[r2SCAN+rVV10] zinc at the coincidence interface joining Mo(110) to a graphene bilayer, 1.12 nm² per solute atom, 16:22 coincidence of surface unit cells, 6.2° in-plane rotation, strain in graphene of -0.1% and -2.6% (remark: not checked against measurements; an idealized interface, with no sites tried inside the graphene): free-surface segregation energy from a substitutional site in bulk Mo (negative if bound) (solute on the Mo fracture surface) = -1.17 eV
[r2SCAN-D4/SMD//B3LYP-D4] Si–N bond cleavage in Si(OH)₃-NHSi(OH)₃ (a silicon nitride cluster model) by OH⁻ with N(CH₃)₄⁺ in aqueous solution, 3 additional explicit water molecules, 1 M preassociated etchant, associative pathway (remark: this method missed its lab check): Gibbs energy of the product complex relative to the separated reactants (25 °C) = -78.2 kJ/mol
[HSE06 hybrid DFT] O vacancy with added F near the interface of monoclinic HfO₂(001) on amorphous SiO₂, 0.6 Å into the a-SiO₂ from interface 1 (remark: one site in one model; a metastable level; this method missed its lab check): transition level above valence band of monoclinic HfO2 (+1/0) = 5.38 eV
[ωB97X-D3(BJ)] MoBr₄ + HN(CH₃)₂ → Mo(N(CH₃)₂)Br₃ + HBr (protonolysis, gas phase): activation entropy at 298 K and 1 bar (from separated reactants, triplet path) = -148.0 J/(mol K), zero-point contribution to the activation enthalpy (from separated reactants, triplet path) = -12.9 kJ/mol
[HSE06-D3(BJ) on r2SCAN+rVV10 geometries] one phosphorus atom on suspended defect-free monolayer 1H-WSe₂ (remark: barely checked against measurements; a lower state that displaces an atom of the sheet isn't counted): binding energy (at its deepest site, against the free atom, positive if bound) = 0.52 eV
[LAK on r2SCAN geometries] InAs (space group F-43m) doped with 5.6×10²⁰ cm⁻³ Hg occupying 3.12% of the In sublattice, non-SOC calculation, ordered array of charge-neutral dopants, undoped r2SCAN+rVV10 cell parameters (remark: the same calculation in HSE06 missed its lab check): rise of the absorption edge (undoped host with as many holes in rigid bands) = 0.353 eV, optical effective mass (undoped host with as many holes in rigid bands) = 0.490 m_e, unscreened plasma energy (undoped host with as many holes in rigid bands) = 1.25 eV
[r2SCAN+rVV10] otherwise clean Si0.75Ge0.25(001)-2×1, band of the Si-H stretch of SiH bonded to three Si (one mode per cell) at the reacting site before the step Cl* + H* → HCl(g) (at the two atoms of one dimer (Si-Cl and Si-H)), 2.4 nm² surface cell: mean length of the stretching bonds = 1.490 Å, Cartesian force constant between the bond's two atoms (along the bond) = 16.4 eV/Å²
[PBEsol ΔSCF on r2SCAN+rVV10 geometries] bare β-Si3N4(10-10), surface Si atom (bonded to 3 N, and to N of the adsorbate; 0.4 Å above the adsorbate-free surface's top heavy atom; one of 2 alike) beside intact adsorbed Hf(NMe2)4, coverage 0.76 per nm² (remark: its lab check passed, but had no case like this; at best metastable, as a reacted form is lower; a bond of the surface opens): core-level Si 2p3/2 binding energy (from the vacuum level of the adsorbate-free surface, calibrated to one measured line) = 107.81 eV, core-level Si 2p3/2 binding-energy shift (relative to the substrate's own line) = 0.54 eV
[r2SCAN+rVV10] amorphous phase of Ga₂O₃, reaction Ga-O + NH3 → Ga-NH2 + H-O of one molecule with one Ga-O bond, for one representative 1.88 Å Ga–O bond, attacked Ga coordinated by 4 O, leaving O by 3 Ga, at 123° and 136° to the breaking bond (remark: barely checked against measurements; a learned potential made the glass; other bonds change too; probably about 0.2 eV too low, to judge by coupled cluster on molecules; the search is unsure in glasses with a metal; the attacked bond doesn't fully break): transition-state energy (relative to the free gas and the empty glass) = 1.98 eV
[LAK on r2SCAN geometries] Zn₂SnO₄ (P₄₁₂₂) with 12.5% of the Zn sites occupied by Ti (3.1×10²¹ cm⁻³), ordered array of neutral impurities, 6 nearest-neighbor O, pure host's r2SCAN lattice, spin-orbit coupling neglected (remark: not checked against measurements; dopant states pin the Fermi level, so the carrier count is an estimate): shift of the conduction band edge on doping (aligned at the host's cores) = 0.003 eV, spectral weight kept by the conduction band edge = 94 %, share of the conduction band edge on Ti = 2.1 %, spin splitting of the conduction band edge (minority minus majority) = 0.034 eV
[HSE06 on r2SCAN geometries] non-crystalline Ga-Zn oxide of metal composition Ga:Zn = 2:1, O atom (bonded to 3 Ga; 2.59 Å from the defect) at an O vacancy holding one H (charge +1; as H on metal; the missing O was bonded to 2 Ga and 1 Zn; nearest metals Zn at 1.9 Å, Ga at 2.0 Å, Ga at 2.5 Å, Ga at 3.1 Å and Ga at 3.2 Å) (remark: such values missed their lab check; a learned potential made the glass): quadrupole coupling C_Q of ¹⁷O = 5.91 MHz
[r2SCAN+rVV10 on rescaled r2SCAN geometries] Al3 Nb1 (space group I4/mmm, No. 139), interstitial Cl atom, in equilibrium with HCl and H₂ at 1 bar each, compound phases excluded (remark: not checked against measurements): log10 of the solubility in Cl atoms per host atom (100 °C) = -85.9, log10 of the solubility in Cl atoms per host atom (400 °C) = -49.6, log10 of the solubility in Cl atoms per host atom (800 °C) = -32.7
[r2SCAN+rVV10] bare CoSi₂(111) slab whose topmost trilayer is Si–Co–Si, surface Si atom (bonded to 3 Co and 2 Si, and to O of the adsorbate; 0.1 Å below the adsorbate-free surface's top heavy atom; one of 2 alike) beside intact adsorbed RuO4, at a coverage of 0.91/nm² (remark: partly dissociated, with a bond stretched by over 18%; may be in another magnetic state; at best metastable, as a reacted form is lower; a bond of the surface opens): shortest bond length Si-Co = 2.39 Å, longest bond length Si-Co = 2.44 Å, shortest bond length Si-Si = 2.47 Å, longest bond length Si-Si = 2.48 Å, bond length Si-O (to the adsorbate) = 1.63 Å
[r2SCAN meta-GGA] alpha-quartz GeO₂, defect pair of an interstitial H atom and Hf substituting for Ge, charge +1, C1 symmetry, atom: the defect's H, with 1 O as neighbours: on-site force constant (stiffest axis, with all other atoms held) = 28.3 eV/Å², on-site force constant (middle axis, with all other atoms held) = 5.48 eV/Å², on-site force constant (softest axis, with all other atoms held) = 2.79 eV/Å², harmonic zero-point energy with H less that with D = 86 meV
[r2SCAN ΔSCF] zinc-blende GaP, defect pair of a Ga vacancy and S substituting for P, charge -2, atom: Ga with 1 S at 2.35 Å and 3 P at 2.36 Å, 2.3 Å from the defect (remark: such values missed their lab check, which had only other elements; one k-point can split like atoms by about 0.3 eV): core-level Ga 2p binding-energy shift (relative to the perfect crystal) = -0.22 eV, initial-state part of the Ga 2p shift (relative to the perfect crystal) = -0.29 eV, final-state (screening) part of the Ga 2p shift (relative to the perfect crystal) = 0.07 eV
[harmonic transition-state theory on RPBE//rev-vdW-DF2] the reaction SiH2I2* → SiH2I* + I* on Ni-terminated δ-Ni2Si(100) (axes b < a < c) precovered with 2.9 PF3 per nm², 1.05 nm² cell (remark: the layer rearranges into a higher form than its reference, and a lower one may exist): log10 of the backward rate constant in s⁻¹ (300 °C, per site at unit coverages) = 1.6, log10 of the reaction probability per collision from the gas (300 °C, if the layer doesn't block it) = -4.7
[HSE06 hybrid DFT] ordered Hf₀.₅Zr₀.₅O₂ (space group Pc, No. 7), Ag substituting for Hf, polar orthorhombic phase, Hf and Zr in alternate (001) planes, charge +1, spin 1, about C1 symmetry, nucleus: Hf with 7 O at 2.03 to 2.24 Å, 2.24 Å from the atom with the most spin (remark: hardly checked against measurements for such a metal; a lower, rearranged state exists; the isotropic part lacks core polarization): isotropic ¹⁷⁷Hf hyperfine coupling a = -6.69 MHz, axial ¹⁷⁷Hf hyperfine coupling b (A∥ = a + 2b) = -0.24 MHz
[optB88-vdW//rev-vdW-DF2] reaction WCl₅(g) + 5/2 H₂O(g) → W(s) + 5/4 O₂(g) + 5 HCl(g) (remark: this method missed its lab check, putting depositions too far uphill): electronic reaction energy = 7.03 eV, reaction free energy with each gas at 1 bar (200 °C) = 4.94 eV, reaction free energy with each gas at 1 bar (300 °C) = 4.60 eV, reaction free energy with each gas at 1 bar (400 °C) = 4.26 eV
[r2SCAN meta-GGA] an As dangling bond (backed by two Ga and one Al) with S in place of the As near the interface of Al2O3 on As-terminated GaAs(001), 1.0 Å into the GaAs from interface 2, the lower As-terminated (001) face of GaAs against Al2O3 (remark: one site in one model; shallow levels aren't counted): stable charge across the gap of GaAs = 0.00 e
[optB88-vdW//rev-vdW-DF2] reaction Ru(cymene)(tmm)* + O* → Ru(cyclo[C(C(CH3)2)CHCHC(CH3)CHCH])(tmm)* + OH* on Ru(0001) precovered with 5.0 O per nm², 1.59 nm² cell, cymene: p-cymene, tmm: trimethylenemethane (remark: the same calculation in rev-vdW-DF2 missed its lab check on clean surfaces' barriers; the clean surface's cell may differ in width; the clean surface's value is doubtful): energy of the transition state less that on the clean surface, both relative to the gas = 0.62 eV
[PBE0-D3(BJ) on r2SCAN+rVV10 geometries] amorphous As2Se3, reaction Se-Se + HF → Se-F + H-Se of one molecule with one Se-Se bond, lowest found in a search over such bonds (remark: barely checked against measurements; a learned potential made the glass; probably about 0.2 eV too low, to judge by coupled cluster on molecules; the attacked bond doesn't fully break; a higher saddle may lie on the way): transition-state energy (relative to the free gas and the empty glass) = 1.77 eV
[rev-vdW-DF2//r2SCAN+rVV10] GaF₃(011̄2) at its fivefold site, reaction Ga* + 3 F* + iPrOH(g) → Ga vacancy + GaF2(OiPr)(g) + HF(g) at a top Ga atom (originally bonded to 5 F), 2.01 nm² supercell (remark: r2SCAN+rVV10 missed its lab check on which materials etch): overall reaction energy per atom removed = 3.84 eV
[HSE06-D3(BJ) on r2SCAN+rVV10 geometries] halfway point between AbBcBbA BcCaCcB and AbBcBbA CaAbAaC stacking in a parallel bilayer of MoGe₂N₄, stacking written from the bottom layer up, anion sites capitalized (remark: not checked against measurements; sensitive to the layer spacing, which this method didn't relax): energy relative to AbBcBbA BcCaCcB stacking = 21.78 meV per unit cell
[RPBE//r2SCAN+rVV10] Br/InP(110) with 8.2 Br atoms nm⁻² adsorbed on the originally clean surface, removal of one surface atom as InBr3(g), 1.47 nm² supercell (remark: not checked against measurements; a rebuilt layer, which a real surface needn't reach; an upper bound): removal energy (at the easiest site found, with any ligands taken from the surface) = 1.45 eV
[r2SCAN meta-GGA] amorphous In-Zn oxide (In:Zn = 2:1), O atom (bonded to 4 Zn; 2.41 Å from the defect) at interstitial H (charge -1; as a hydroxyl; nearest metals Zn at 2.5 Å, In at 2.5 Å, Zn at 2.5 Å, In at 2.9 Å and Zn at 3.1 Å) (remark: not checked against measurements; a learned potential made the glass; it may ionize in a larger cell; metals trap two of the electrons, and in HSE06 such forms are almost never as stable as charge +1; without the cell's charged background, about 0.2 eV higher per unit of positive charge; with the core hole its sign may differ): initial-state O 1s binding-energy shift (relative to its element's mean in the defect-free film) = -0.01 eV, initial-state O 1s binding-energy shift (relative to the same atom without the defect) = 0.10 eV
[RPBE//r2SCAN+rVV10] niobium (110) surface, bare before adsorption, with 1.1 × 10¹⁴ I atoms/cm² adsorbed, reaction HI(g) → I(surface) + 1/2 H2(g), 0.92 nm² supercell (remark: r2SCAN+rVV10 missed its lab check): mean reaction energy (from zero up to this coverage) = -2.40 eV
[HSE06 hybrid DFT] PbZrO3 (space group Pbam), S on O's site, on the 4f site with 2 Zr neighbours at a mean 2.05 Å, with the pure elements as reservoirs (remark: an unsure finite-size correction; a lower state may be missing; not checked against measurements): formation energy with Fermi level at valence band top (charge +6) = -3.63 eV
[r2SCAN+rVV10 on r2SCAN geometries] adsorbate-free monoclinic WO₃(001), recoil ejection of O from the surface, momentum imparted along the outward normal to the topmost atom, O, held to the surface by 1 O-W bond, 1.08 nm² surface cell at 0 K (remark: not checked against measurements): frozen-atom removal energy (to take neutral O far away with every atom frozen) = 7.89 eV
[r2SCAN+rVV10] one hydrogen atom on suspended defect-free monolayer 1H-MoS₂, at its landing spot on the sheet: harmonic wavenumber of the guest with the sheet held still (highest mode) = 2138 cm-1, harmonic wavenumber of the guest with the sheet held still (2nd highest mode) = 638 cm-1, harmonic wavenumber of the guest with the sheet held still (3rd highest mode) = 570 cm-1
[HSE06 hybrid DFT] monoclinic HfO₂ (space group P2₁/c, No. 14), defect pair of an O vacancy and N substituting for O, O sites: CN = 3 to Hf, d_avg = 2.08 Å, and CN = 3 to Hf, d_avg = 2.08 Å, M = 0 μB (q = +3), 1 μB (q = +2), metastable at q = +3 (remark: a lower electronic state was found; one charge is never the lowest (negative U); the carrier changes its orbital on the way; one vibration describes it poorly; such barriers missed their lab check, and real ones can be far lower): Marcus capture barrier (electron capture at charge +3) = 0.19 eV
[harmonic transition-state theory on rev-vdW-DF2] reaction AlH3(N(CH3)3)* → AlH3* + N(CH3)3* on Al-terminated RuAl(100) precovered with 2.5 Me-amd per nm², 1.61 nm² cell, Me-amd: N,N'-dimethylacetamidinate (remark: this method missed its lab check on clean surfaces' barriers; only an estimate, as no saddle converged; may be too fast, as any rise to the separated fragments isn't counted): log10 of the forward rate constant in s⁻¹ (200 °C) = 9.8, log10 of the forward rate constant in s⁻¹ (300 °C) = 10.5, log10 of the forward rate constant in s⁻¹ (400 °C) = 11.0
[transition-state theory on RPBE//r2SCAN+rVV10] 4H-SiC(0001̄) with a single hydrogen atom chemisorbed on each first-layer C atom, etch step (*Si)3CH + NF2(g) → (*Si)3C• + NHF2(g) (NF2• taking H), cell area 0.98 nm² (remark: r2SCAN+rVV10 missed its lab check on barriers; on the hexagonally stacked one of this polytype's two terraces; semilocal DFT tends to lower or remove radicals' barriers; the products lie above the transition state): log10 of the rate of crossing the barrier in s⁻¹ (from the gas at 1 Torr, per free site, 25 °C) = -13.2, log10 of the rate of crossing the barrier in s⁻¹ (from the gas at 1 Torr, per free site, 250 °C) = -6.4, log10 of the rate of crossing the barrier in s⁻¹ (from the gas at 1 Torr, per free site, 600 °C) = -2.6